Calculations on the reaction O-H* + SiH3Cl → O-SiH3* + HCl on amorphous Si2N2O surface model with NH2, OH and NH groups at respective areal densities of 1.7, 3.4 and 3.4 nm⁻² (1.18 nm² of surface per supercell) with r²SCAN+rVV10 (remark: this method missed its lab check on barriers; its edge-sharing tetrahedra may be unusually reactive; one patch of a glass that a learned potential made; the slab has a lower form) yield a ΔE‡ (from the adsorbed state) of 0.65 eV and an apparent activation energy relative to the separated reactants of 0.20 eV.